DFT results

Mg2CdZnSe4 [Cm], (010) surface, 4.2 Å film
functional: r²SCAN+D3(BJ)
EA: 3.2 eV